Computed values

Ag solute substituting for Cu at the 60° dislocation with Burgers vector 1/2⟨110⟩ in cubic Cu (space group Fm-3m) (dislocation with b = 1/2⟨110⟩ lying along ⟨110⟩ in the (111) slip plane, defect–image distance 7.6 Å along the line) was studied in PBEsol, where its distance between Ag and its closest neighboring atom in the bulk equals 2.56 Å and its Löwdin partial charge of Ag in bulk material equals 0.20 e.
Within PBEsol, Ag solute substituting for Ir at the 60° dislocation with Burgers vector 1/2⟨110⟩ in cubic Ir (space group Fm-3m) (dislocation with b = 1/2⟨110⟩ lying along ⟨110⟩ in the (111) slip plane, defect–image distance 8.1 Å along the line) is found to have a distance between Ag and its closest neighboring atom in the bulk of 2.74 Å and a Löwdin partial charge of Ag in bulk material of 0.51 e.
Within PBEsol, substitutional Ag (Nb site) at the 1/2⟨111⟩ dislocation of edge character in cubic Nb (space group Im-3m) (dislocation with b = 1/2⟨111⟩ lying along ⟨112⟩ in the (110) slip plane, defect–image distance 8.0 Å along the line) is found to have a distance between Ag and its closest neighboring atom in the bulk of 2.87 Å and a Löwdin partial charge of Ag in bulk material of 0.60 e.
Within PBEsol, substitutional Ag on the Ti site at a prismatic ⟨a⟩ edge dislocation in hexagonal Ti (space group P6_3/mmc) (dislocation with 1/3⟨11-20⟩ Burgers vector on the (1-100) slip plane, line sense along [0001], supercell length 9.2 Å per defect along the line) is found to have a d_NN(Ag) at the dislocation core of 2.61 Å, a Löwdin atomic charge of Ag at the dislocation core of 0.44 e, a lowest-energy site to core center distance of 1.3 Å and an excess Voronoi volume of its most stable site in the clean dislocation core of -4.4 %.
Ag on W's site at the 1/2⟨111⟩ 71° mixed dislocation in W (space group Im-3m) (Burgers vector 1/2⟨111⟩, line along ⟨111⟩, glide plane (110), one defect per 8.2 Å of line) was studied in PBEsol, where its distance between Ag and its closest neighboring atom in the bulk equals 2.77 Å and its Löwdin partial charge of Ag in bulk material equals 0.62 e.